When Ag2GeS3 (Cmc2_1) is calculated with r²SCAN, the Ge–S nearest-neighbor distance is 2.18 Å and the Ag–S nearest-neighbor distance is 2.52 Å.
When interstitial Bi in Bi4V2O11 (bismuth vanadium oxide) (P-1) is calculated with r2SCAN with HSE06 band edges (remark: further charges may be stable), the E_ZPL (hole capture, initial charge +2) is 2.33 eV, the reorganization energy for hole capture by the q = +2 defect is 0.81 eV, the luminescence band maximum for radiative capture of a hole by the defect with charge +2 is 1.52 eV and the photoluminescence linewidth at 300 K for recombination of a valence-band hole with the defect in charge state +2 is 0.60 eV.
We ran r²SCAN on the (001) Sr2SiS4 surface (P2_1/m) (top layer Sr, then S) and found that its mean tensile surface stress (τ11 + τ22)/2 is 0.2 N/m.
When the (10-10) surface of Y3Co11B4 (yttrium cobalt boride) (P6/mmm) (top layer CoB2, then 6 Co) is calculated with r²SCAN, the E_vac − EF is 5.2 eV.
When the (110) surface of NbMo4 (C2/m) (ending in Mo over Mo and Nb) is calculated with r²SCAN, the mean tensile surface stress (τ11 + τ22)/2 is 1.8 N/m.
When interstitial vanadium in zircon-type LuVO4 (in the growth limit that most favours this defect) is calculated with r2SCAN with HSE06 band edges, the E_form at the VBM (q = +5) is -8.78 eV, the E_form at the VBM (q = +4) is -8.08 eV, the E_form at the VBM (q = +3) is -6.93 eV, the E_form at the VBM (q = +2) is -4.82 eV and the E_form at the VBM (q = +1) is -1.49 eV.
We ran r2SCAN+rVV10 on the (20-1) surface of Tl2Hg3S4 (thallium mercury sulfide) (C2/c) (top layer Tl, then S, Hg, Tl, HgS2 and S) and found that its mean tensile surface stress (τ11 + τ22)/2 is 0.4 N/m.
When the (01-11) surface of Sr3HfTi2O9 (P-3m1) (ending in Sr3O3 over HfTi2O6, from the bulk band edges) is calculated with r²SCAN, the electron affinity χ is 1.4 eV.